- SiH3Cl* dissociation to SiH3* and Cl* on NiSi(010) with mixed Ni/Si termination (indexed with b < a < c): rev-vdW-DF2 Si-Cl distance in the transition state (breaking bond) 2.54 Å, magnitude of the transition state's imaginary frequency (rigid slab) 144 cm-1, net Bader charge on the adsorbate in the transition state -0.33 e, zero-point correction to the forward barrier -0.03 eV
- bare (111) face of platinum, reaction Mo(cht)(CO)3 → C10H7MoO3* + H* (by C-H scission; Mo(cht)(CO)3 = tricarbonyl(cycloheptatriene)molybdenum), 1.07 nm² of surface per supercell: RPBE//r2SCAN+rVV10 (remark: r2SCAN+rVV10 missed its lab check on barriers; a lower, reacted state exists; crowded by its periodic images; its electronic state is in doubt; the adsorbed molecule has a nearly broken bond) activation barrier (from the adsorbed state) 1.24 eV
- amorphous InGaZnO_x (In/Ga/Zn molar ratio 1/3/6), O atom (bonded to 1 In, 1 Ga and 1 Zn; 3.21 Å from the defect) at an O vacancy holding one H (charge +1; as H on metal; the missing O was bonded to 1 In, 2 Ga and 1 Zn; nearest metals Ga at 1.8 Å, Zn at 1.9 Å, In at 2.6 Å, Ga at 2.9 Å and Ga at 3.3 Å): DFT-r2SCAN (remark: not checked against measurements; a learned potential made the glass; includes a lasting rearrangement of the glass; without the cell's charged background, about 0.2 eV higher per unit of positive charge; with the core hole its sign may differ) initial-state O 1s binding-energy shift (relative to its element's mean in the defect-free film) -0.20 eV, initial-state O 1s binding-energy shift (relative to the same atom without the defect) 0.10 eV
- low-density amorphous form of SiO2, one H2 molecule, at the bottleneck of one simulation cell, within a ring of 10 Si and 10 O, centered 2.84 Å from the nearest atom of the unperturbed glass, shortest contact H···O 2.56 Å: transition-state theory on r2SCAN+rVV10 (remark: not checked against measurements; the glass is a bond-switching model; may be far too high, as there is hardly a barrier; the top is approximate, as no saddle converged; uncertain by an order of magnitude or more; a real film may be far more permeable) log10 of the permeability in mol/(m s Pa) (that cell's, dilute gas, 25 °C) -11.7, log10 of the permeability in mol/(m s Pa) (that cell's, dilute gas, 200 °C) -11.7, log10 of the permeability in mol/(m s Pa) (that cell's, dilute gas, 400 °C) -11.6, log10 of the permeability in mol/(m s Pa) (that cell's, dilute gas, 900 °C) -11.4
- WOCl4* + AlH2* → WOCl3* + AlH2Cl* on W(110): optB88-vdW//rev-vdW-DF2 (remark: this method puts whole depositions too far uphill) reaction energy (each species adsorbed separately) -1.28 eV
- aqueous [VCl(OH)3(H2O)]⁻, trigonal bipyramidal, triplet: ωB97M-V/SMD//B3LYP-D4 with no outer waters Wiberg bond order from V to Cl 0.43, lowest Wiberg bond order from V to hydroxide 0.68, highest Wiberg bond order from V to hydroxide 0.69, Wiberg bond order from V to water 0.23
- antiparallel PtS2 bilayer undergoing an interlayer translation from the AbC AcB to the AbC BaC registry, with -4% biaxial strain applied, stacking notation starts at the bottom, capitals mark anions: optB86b-vdW (remark: not checked against measurements) lattice constant (fixed at the lone layer's with this strain) 3.402 Å, change in the electrostatic potential step (vacuum above minus below) -175.7 mV, switchable 2D polarization (half the magnitude of the change in the vertical dipole per area) 0.778 pC/m, 2D elastic constant C11 of one layer 92.0 N/m, 2D elastic constant C12 of one layer 32.8 N/m
- amorphous WO3 with 4.1 OH per nm² (a model of tungsten's native oxide), reaction OH* + aniline → NHPh* + H2O, 1.46 nm² cell, gas at 10 Pa: transition-state theory on r2SCAN+rVV10 (remark: this method missed its lab check on sticking probabilities; an upper limit; from a constrained structure, not a true saddle; one patch of a glass that a learned potential made; with estimated vibrations) log10 of the prefactor of the reaction from the adsorbed state in s⁻¹ (250 °C) 12.9, log10 of the rate constant of the reaction from the adsorbed state in s⁻¹ (250 °C) -4.1
- supported Ni_6 cluster on θ-TaN(0001) terminated by a complete NH layer at the next N positions, lowest-energy isomer identified, without surface reaction: r2SCAN+rVV10 (remark: this method missed its lab check; a lower flat form between the capping groups may have been missed; a larger cell may hold a lower, longer shape; rests on an intact structure that is metastable against reacting with the surface; the program warned about an electronic state; the slab's magnetism may be an artefact; a cluster changed between flat and heaped in this method; an idealized termination) binding energy per atom against isolated adatoms (positive if bound) 0.32 eV, energy to detach one atom as an isolated adatom 0.69 eV, energy per atom relative to the bulk metal 1.88 eV, binding energy per atom against free atoms (positive if bound) 2.96 eV, energy to split into adsorbed clusters of 4 and 2 atoms 1.08 eV
- Rh(111) with 9.1×10¹⁴ F/cm² on its terrace, etch step *RhF3 + *F → RhF4(g) (the Rh is an adatom, and takes F from the terrace), periodic surface cell, 0.99 nm² in area: r2SCAN+rVV10 (remark: not checked against measurements; its electronic state is in doubt; r2SCAN+rVV10's magnetism here may be an artefact) reverse barrier (from the adsorbed products) 0.89 eV
- low-density a-InGaZnO4 (ρ = 5.24 g/cm³), O atom (bonded to 1 In, 1 Ga and 1 Zn; 3.79 Å from the defect) at interstitial H (charge +1; as a hydroxyl; nearest metals Ga at 2.4 Å, Zn at 2.5 Å, Ga at 2.7 Å, Ga at 3.4 Å and Zn at 3.5 Å): DFT-r2SCAN (remark: not checked against measurements; a learned potential made the glass; without the cell's charged background, about 0.2 eV higher per unit of positive charge; with the core hole its sign may differ) initial-state O 1s binding-energy shift (relative to its element's mean in the defect-free film) 0.35 eV, initial-state O 1s binding-energy shift (relative to the same atom without the defect) -0.12 eV
- solid Ga2(OtBu)2(Me)2Cl2, molecular crystal, space group P21/c, Z = 2 in the primitive cell: rev-vdW-DF2 density 1.519 g/cm³, lattice constant along the unique axis 15.110 Å
- P-4m2 Si3Ge with 7.5×10²⁰ Sb atoms/cm³ occupying 2.08% of the Si positions, ordered alloy, periodic array of neutral dopants, site beside 2 Si and 2 Ge, at the undoped r2SCAN lattice, site symmetry mm2, no spin-orbit coupling: HSE06 on r2SCAN geometries (remark: not checked against measurements; another form is close in energy, and other methods may prefer it) energy of the conduction valley at 0.33 of the way from Γ to Z relative to the band edge (undoped host) 0.179 eV, change on doping in the energy of the conduction valley at 0.33 of the way from Γ to Z relative to the band edge -0.002 eV
- fcc Ir Σ11 (113)[1-10] symmetric tilt GB with W at the boundary, substitutional at Ir site, 2.72 solute atoms/nm²: PBEsol + Landauer transport (remark: the same calculation in r2SCAN missed its lab check on pure metals' clean boundaries; may not be converged) specific resistance added to the clean boundary's 0.123 fΩ m², specific resistance 0.402 fΩ m², mean electron reflection probability 45.2 %, Landauer conductance per area 1.124 ×10¹⁵ S/m²
- Cl-for-O substitution in amorphous In-Zn oxide with 5 In to every 1 Zn, O site with d(O–Zn) = 1.90 Å and d(O–In) = 2.09, 2.22 Å in the defect-free cell: DD-PBE0 (remark: a learned potential made the glass; not checked against measurements; one site in one model) reaction energy of filling the O vacancy (negative if favourable) (from ½Cl2, charge 0 when empty and +1 when filled, Fermi level at the conduction band minimum) -3.48 eV, reaction energy of filling the O vacancy (negative if favourable) (from ½Cl2, charge +2 when empty and +1 when filled, Fermi level at the conduction band minimum) -1.04 eV
- TaSi2 (tantalum disilicide) in P6222, Cl replacing Si: PBEsol + defect scattering theory (remark: not checked against measurements) residual resistivity in the dilute limit (averaged over directions) 47.2 μΩ cm per at.%
- freestanding (010)-oriented monoclinic ZrO2 (P21/c) thin film with a thickness of 6 cation layers, 2 H2O adsorbed on each surface per 27 Å² cell: r2SCAN+rVV10 (remark: the same calculation in HSE06 missed its lab check; sensitive to the arrangement of H; the k-mesh can miss a band edge) ionisation energy (from the bulk band edge, face with the higher vacuum level) 6.06 eV, ionisation energy (from the bulk band edge, face with the lower vacuum level) 5.52 eV
- gaseous Cp, name: cyclopentadienyl radical: ωB97M-V//ωB97X-D3(BJ) (remark: not checked against measurements) vertical ionization energy 8.44 eV, vertical electron affinity 1.60 eV, anion vertical detachment energy 1.98 eV
- cubic MgO (100) slab model (rock salt, Fm-3m, 8 cation layers, no substrate), biaxially strained by +2%, no adsorbates: r2SCAN+rVV10 (remark: not checked against measurements) mean cation Bader charge in cation layer 1 (counted from the surface, mean of both faces) 1.68 e, mean cation Bader charge in cation layer 2 (counted from the surface, mean of both faces) 1.67 e, mean cation Bader charge in cation layer 3 (counted from the surface, mean of both faces) 1.67 e, mean cation Bader charge in cation layer 4 (counted from the surface, mean of both faces) 1.67 e
- an extra Mo atom in amorphous Ta50Si20N30, relaxed from the largest voids, mean over sites: RPBE on r2SCAN geometries (remark: not checked against measurements; a learned potential made the glass; the glass settled further at some sites) solution energy (against bulk Mo) 0.19 eV
- Ne + Bi system (two neutral atoms in free space), lowest state found, referenced to the free atoms: scalar-relativistic ωB97M-V (remark: not checked against measurements) interaction energy (0.6 Å apart) 723.8 eV, interaction energy (0.7 Å apart) 430.7 eV, interaction energy (0.8 Å apart) 269.5 eV
- Co (cobalt metal) in P63/mmc, H hopping between interstitial positions, ferromagnetic, no tunneling, in the slowest direction, nearly isotropic: PBEsol + harmonic transition-state theory on rescaled RPBE geometries and vibrations (remark: the same calculation in RPBE missed its lab check on activation energies) log10 of the diffusivity in m²/s (100 °C) -15.2, log10 of the diffusivity in m²/s (400 °C) -11.1, log10 of the diffusivity in m²/s (800 °C) -9.3, activation energy of diffusion (Arrhenius slope at 400 °C) 0.67 eV, log10 of the diffusion prefactor D0 in m²/s (400 °C) -6.1
- TiAlN2 (titanium aluminum nitride) in I41/amd, Mo hopping between interstitial positions, ordered alloy: optB86b-vdW on r2SCAN geometries (remark: not checked against measurements; a lower path may be missing) migration barrier (in all three dimensions) 2.03 eV, solution energy at the highest saddle (against bulk Mo) 11.30 eV
- bond-breaking step that turns adsorbed Ti(NH2)Br4 into adsorbed Ti(NH2)Br3 plus bromine adatom on N/Ti-terminated TiN(100): r2SCAN+rVV10//rev-vdW-DF2 (remark: this method puts whole depositions too far uphill) reaction energy (each species adsorbed separately) -0.97 eV
- F at the grain boundary of a Σ13 (431)[-111] symmetric tilt bicrystal of bcc Mo, 0.99 solute atoms/nm²: DFT-PBEsol (remark: the same calculation in r2SCAN missed its lab check) segregation energy from its most stable site in bulk Mo (negative if bound) (most stable site) -2.28 eV
- Hf0.5Zr0.5O2 in the polar orthorhombic Pca2_1 structure with Gd replacing 6.25% and Ce replacing 3.12% of the cations, charge-balanced by vacancies on 1.56% of the O sites, zero pressure, one Zr15Hf14Gd2CeO63 SQS: DFT-r2SCAN (remark: not checked against measurements; 4f levels left out) calculated band gap (counting any defect levels) 2.02 eV
- next CO adsorbed on the (10-15) face of ruthenium with an existing adlayer of 8.9 CO/nm², slab area 1.35 × 10⁻¹⁴ cm² per cell: RPBE//rev-vdW-DF2 (remark: the same calculation in rev-vdW-DF2 missed its lab check on clean surfaces; the layer rearranges into a higher form than its reference, and a lower one may exist; the search may have missed a lower arrangement of the layer) adsorption energy (negative if bound) -0.55 eV, change in adsorption energy from the clean surface (positive if weaker) 0.87 eV
- perovskite-type LaLuO3, single-domain Pnma film, (001) epitaxy, isotropic in-plane strain 0%, pseudocubic b ≥ a, lattice vectors held fixed, 0 K: r2SCAN+rVV10 with PBEsol's Born charges and ε∞ (remark: not checked against measurements) lowest principal static permittivity 25.9, middle principal static permittivity 28.9, highest principal static permittivity 32.4
- monoclinic (P21/c) HfO2 with Nd on 18.8% of the cation sites and compensating vacancies on 4.69% of the O sites, stress-free, one quasi-random Hf26Nd6O61 cell: DFT-HSE06 (remark: not checked against measurements) mean optical permittivity 4.15
- F on O's site in amorphous Ga-Zn oxide (Ga:Zn = 1:5), Fermi level at the conduction band minimum, against ½F2 and ½O2: HSE06 (relaxed in HSE06) (remark: a learned potential made the glass; not checked against measurements; some of its traps are shallow in r2SCAN, and may ionise in a larger cell) standard deviation over sites of the formation energy (charge -1) 0.39 eV
- Sn-alloyed polar Pca2₁ ZrO2 with Sn on 25% of cation sites, cell relaxed to zero stress, single Zr24Sn8O64 SQS, all units switched together through Pbcm, oxygen penetrating the cation planes: DFT (LDA) (remark: not checked against measurements) switching barrier 132.4 meV per formula unit, energy of the reversed state relative to the start, with the dopants left in place 1.4 meV per formula unit, spontaneous polarization (half the charge switched along c) 73.4 μC/cm²
- ordered Hf0.5Zr0.5O2 in Pc, Hf vacancy paired with the O vacancy, polar orthorhombic phase, Hf and Zr in alternate (001) planes, charge -3, spin 1/2, on the O site with 2 Hf and 1 Zr at a mean 2.11 Å, about C1 symmetry, nucleus: O with 2 Hf at 2.05 to 2.25 Å and 2 Zr at 2.15 to 2.27 Å, 5.44 Å from the atom with the most spin: PBEsol on HSE06 geometries isotropic ¹⁷O hyperfine coupling a -11.6 MHz, axial ¹⁷O hyperfine coupling b (A∥ = a + 2b) -1.43 MHz, quadrupole coupling eQVzz/h of ¹⁷O -1.04 MHz, net spin on the atom (in its Voronoi cell) 0.011 electrons